Computed values

adsorbate-free GaN(10-10), ordered monolayer of the sulfonic acid C6H6O3S (R-SO3H → RSO3* + H*, R = phenyl, H* on a surface anion), 3.04 molecules per nm², 1 per cell
functional: optB88-vdW on rev-vdW-DF2 geometries
remark: not checked against measurements
ΔE_rxn per molecule (vs uncoated surface + gas, negative if favourable): -4.27 eV

the aqueous cleavage of the Si-Si bond of Si(SiH3)F2-SiH3 (a cluster model of silicon) by water, 4 further explicit waters, in pure water, associative path
functional: r2SCAN-D4/SMD//B3LYP-D4
remark: this method missed its lab check; the change with temperature is unreliable
lg(k/s⁻¹) per bond from Eyring theory in pure H2O at 80 °C: 1.2
lg(k/s⁻¹) per bond from Eyring theory in pure H2O at 160 °C: 1.6

reaction IrCp(CO)2* → IrCp(CO)* + CO* on Ir(211) precovered with 5.5 H per nm², 1.82 nm² cell
functional: r2SCAN+rVV10//rev-vdW-DF2
remark: the same calculation in rev-vdW-DF2 missed its lab check on clean surfaces' barriers
apparent activation energy relative to the gas-phase reactant: -4.16 eV
ΔΔE_TS (covered − clean, each vs. gas phase): 1.29 eV

Al3Sc intermetallic in Pm-3m, No. 221, vacancy–O defect pair (V_Sc–O_i)
functional: r2SCAN
remark: not checked against measurements
formation energy relative to the most stable O site in the extreme Al-rich limit, where a native defect has zero formation energy: 0.00 eV
formation energy relative to the most stable O site in the extreme Sc-rich limit, where a native defect has zero formation energy: 2.38 eV
ΔEf relative to the most stable O site (midpoint chemical potentials): 1.08 eV

first intermediate species in the mechanism by which HF2⁻ splits the Si–O linkage of Si(OSiH3)F2–OSiH3 (a molecular cluster model of SiO2) in water, 6 further explicit waters, etchant at 1 mol/L, associative path; at this point: adduct
functional: ωB97M-V/SMD//B3LYP-D4
Wiberg bond index (WBI) for the Si-O bond to the departing group: 0.67
IAO atomic charge at the Si centre: 1.99 e
partial charge on the leaving oxygen from intrinsic atomic orbital analysis: -1.01 e

rock-salt AlN co-doped with 8.33 at.% Ga and 8.33 at.% Y (cation basis), stress-free, one quasi-random Al40Ga4Y4N48 cell
functional: r2SCAN
remark: not checked against measurements
a-axis length: 4.152 Å

tetragonal (P42/nmc) HfO2 co-doped with 6.25 at.% La and 6.25 at.% Ta (cation basis), clamped to the polar phase's (001) plane at -2% biaxial strain, in its own lowest orientation, one quasi-random Hf28La2Ta2O64 cell
functional: HSE06 on r2SCAN+rVV10 geometries
remark: not checked against measurements; the tetragonal cell is distorted, and is tetragonal only on average
calculated band-gap energy (counting any defect levels): 5.56 eV

amorphous In-Ga oxide (In:Ga = 1:2), In atom (bonded to 5 O and 1 H; to 7 O without the defect; 2.25 Å from the defect) at interstitial H (charge -1; as H on metal; nearest metals In at 1.7 Å, In at 2.3 Å, Ga at 3.0 Å, In at 3.1 Å and Ga at 3.1 Å)
functional: LAK on r2SCAN geometries
remark: such values missed their lab check, which had only other elements; a learned potential made the glass; usually not the lowest form at this charge
C_Q (e²qQ/h) of ¹¹⁵In: -254 MHz

Ti5Si3 (titanium silicide) in P63/mcm, No. 193, vacancy-assisted Be migration, on Ti's site, paired with a vacancy of Ti
functional: PBEsol on r2SCAN geometries
remark: not checked against measurements
vacancy–solute binding energy, positive for attraction: 0.08 eV

the aqueous oxidation of the Si-Si bond of Si(SiH3)(OH)2-SiH3 (a cluster model of silicon) by ClO⁻, 3 further explicit waters, etchant at 1 mol/L, one-step oxidation
functional: LC-ωPBE-D3(BJ)/SMD//B3LYP-D4
remark: this method missed its lab check
free energy of the pre-reaction complex with respect to the isolated reactants at 25 °C: 14.9 kJ mol⁻¹
Gibbs energy of the transition state relative to the separated reactants (2 Si-O bonds form, Si-Si breaks and O-Cl breaks, 25 °C): 48.2 kJ/mol
free energy of the product complex with respect to the isolated reactants at 25 °C: -503.3 kJ mol⁻¹

amorphous In-Ga-Zn-O (In:Ga:Zn = 2:1:3), Zn atom (bonded to 4 O; 2.99 Å from the defect) at an O vacancy holding one H (charge -1; as H on metal; the missing O was bonded to 2 In, 1 Ga and 1 Zn; nearest metals In at 1.8 Å, In at 2.2 Å, Ga at 2.4 Å, Zn at 2.8 Å and Zn at 3.4 Å)
functional: r2SCAN
remark: not checked against measurements; a learned potential made the glass; it may ionize in a larger cell; metals trap two of the electrons, and in HSE06 such forms are almost never as stable as charge +1; includes a lasting rearrangement of the glass; without the cell's charged background, about 0.2 eV higher per unit of positive charge; with the core hole its sign may differ
initial-state ΔBE(Zn 1s) vs. the Zn mean in the defect-free film: 0.49 eV
initial-state zinc 1s core-electron binding energy minus that of the same atom without the defect: 0.10 eV

chlorinated α-Al2O3(0001), 5.1 Cl (terminal) and 5.1 OH (bridging) per square nanometre, reaction O-H* + HfCl4 → O-HfCl3* + HCl (first ligand exchange), 1.37 nm² cell
functional: r2SCAN+rVV10
remark: this method missed its lab check on barriers
reaction barrier with respect to the adsorbed initial state: 1.96 eV
TS energy relative to isolated reactants: 1.60 eV
ΔE‡_rev (from an intermediate): 0.28 eV

Ru(CH2CHCH2)2(cod) adsorbed on Ru(0001) precovered with 7.5 O per nm², 1.59 nm² cell, cod: 1,5-cyclooctadiene
functional: optB88-vdW//rev-vdW-DF2
remark: the same calculation in rev-vdW-DF2 missed its lab check on clean surfaces
E_ads (negative if bound): -1.66 eV

Zn/wurtzite ZnO(10-10) (single adatom, bare surface), unreacted with the surface
functional: rev-vdW-DF2
remark: the same calculation in r2SCAN+rVV10 missed its lab check
E_bind vs. free atom (> 0 if bound): 0.79 eV

the reaction CCHCHCC* → CHCC* + CHC* on Cu(111)
functional: rev-vdW-DF2
remark: this method missed its lab check
intrinsic activation energy of the surface step, from the adsorbed reactant: 2.01 eV

Ni(cyclo[CCHCHCHCH])Cp adsorbed on Al-terminated Ni2Al3(10-11)
functional: rev-vdW-DF2
nearest-neighbour Ni_ads–Al_surf distance: 2.37 Å
nearest-neighbour C_ads–Al_surf distance: 2.07 Å
maximum C-C bond length within the adsorbate: 1.53 Å
maximum Ni–C bond distance in the adsorbate: 2.19 Å

bare, unpassivated (-111) surface of the monoclinic polymorph of HfO2, surface Hf atom (bonded to 6 O, and to C of the adsorbate; 0.9 Å below the adsorbate-free surface's top heavy atom) beside intact adsorbed AlMe2(OiPr), coverage 0.76 per nm²
functional: r2SCAN ΔSCF on r2SCAN+rVV10 geometries
remark: its lab check passed, but had no case like this; less sure for a transition metal in a compound
Hf 4f7/2 core-level shift with respect to the substrate line: 0.19 eV
Hf 4f7/2 BE shift from the substrate line (initial-state part only): 0.14 eV
final-state (screening) contribution to the Hf 4f7/2 binding energy shift from the substrate line: 0.05 eV

amorphous In-Ga-Zn-O (In:Ga:Zn = 2:1:1), O atom (bonded to 1 In, 1 Ga and 2 Zn at 1.90 to 2.29 Å), defect-free, quenched sample 8
functional: LAK on r2SCAN geometries
remark: such values missed their lab check; a learned potential made the glass
nuclear quadrupole coupling constant C_Q of ¹⁷O: 3.70 MHz

Al(CH3CH(CH2)CH3)2I adsorbed on Al/Cu-terminated θ-CuAl2(101)
functional: detailed balance with unit sticking on rev-vdW-DF2
remark: this method missed its lab check on binding energies; some starts fell apart, so it may be short-lived
log10(k_des/s⁻¹) at 200 °C: 3.1
log10(k_des/s⁻¹) at 300 °C: 5.7
log10(k_des/s⁻¹) at 400 °C: 7.5

Ag in Fm-3m, No. 225, in tension along [100], other stresses relaxed
functional: r2SCAN
remark: past the first instability in r2SCAN
dilatation at 42.5% applied strain in tension: 23.4 %

diamond cubic Si in Fd-3m, N on Si's site next to interstitial Ni, net spin 0 μB at charge +1 and 1 μB at charge 0, in a metastable form at charge 0
functional: r2SCAN
mass-weighted lattice relaxation ΔQ between the +1 and 0 charge states: 2.17 amu^½ Å
largest atom displacement on changing charge state, +1/0: 0.20 Å

clean Co(0001) surface, N atom (bonded to 3 C, and to Co of the surface) of intact adsorbed NEt3, coverage 1.19 per nm²
functional: PBEsol ΔSCF on r2SCAN+rVV10 geometries
remark: its lab check passed, but had no case like this; the hole is probably overscreened in this small cell
BE(N 1s) relative to the Fermi edge with single-line experimental calibration: 399.73 eV

RuSi (ruthenium silicide) in Pm-3m, No. 221, under a constant hydrostatic tension of 2 GPa, in tension along [111], other stresses relaxed, stress and strain counted from the hydrostatic state
functional: PBEsol
true stress at 1% elongation: 2.02 GPa
true stress at 2.5% elongation: 5.09 GPa
true stress at 5% elongation: 9.60 GPa

diffusion of the pair of substitutional Mg and a vacancy on Si sites along the (112)[1-10] symmetric tilt grain boundary in C11b MoSi2
functional: PBEsol
remark: not checked against measurements
segregation energy relative to the same defect in bulk MoSi2 (negative = favourable): -2.44 eV